Calculated properties

When CuMgP (F-43m) is calculated with HSE06, the ΔE_f is -0.49 eV/atom.
We ran PBEsol on Ru substituting for Rh (site 2 of 2) in Al5CuRh4 (P4/mmm) (1-in-16 replacement) and found that its DOS within ~0.4 eV of E_F is 0.238 states/eV per atom.
We ran r²SCAN on Mn substituting for Rh in RhIrLa2P2O2 (P-4m2) (1-in-4 replacement) and found that its DOS within ~0.4 eV of E_F is 0.267 states/eV per atom.
We ran HSE06 on Pb substituting for Sn (site 2 of 3) in Sn3Ge3Se5Te (P3m1) (1 in 9) (remark: doubtful: it includes the strain energy of another functional's geometry) and found that its substitutional energy is -0.31 eV.
When the (010) surface plane of roterbärite (BiPdCuSe3) (7.9 Å slab) is calculated with optB88-vdW (remark: doubtful: it includes the strain energy of another functional's geometry), the surface energy per unit area is 0.61 J/m2.
When a NiVBaAs2(100) slab (I-4m2) (4.0 Å slab) is calculated with MACE-MPA-0 (machine-learned potential), the surface energy per unit area is 0.84 J/m2.
We ran r²SCAN on Ba2ZnBi2 (Cmc21) and found that its ΔE_f is -0.89 eV/atom.
When N substituting for O in H3OBr (R3m) (1-in-9 replacement) is calculated with rVV10, the theoretical maximum gap around the Fermi energy is 3.609 eV and the theoretical gap between the highest occupied and lowest unoccupied levels is 0.291 eV.